Zr6Ga2P (space group P-62m) by DFT-PBEsol => DOS within ~0.4 eV of EF 0.930 states/eV per atom, shear modulus (VRH average) 65.04 GPa, Young's modulus (Voigt–Reuss–Hill average) 166.6 GPa, elastic stiffness constant C11 214.1 GPa, elastic stiffness constant C12 80.56 GPa, elastic stiffness constant C13 89.03 GPa
Ba2CaPd3Bi4 (space group P-4m2), neutral Bi vacancy (site 3 of 3), 30-atom cell, from the pure elements by DFT-r2SCAN => formation energy 1.87 eV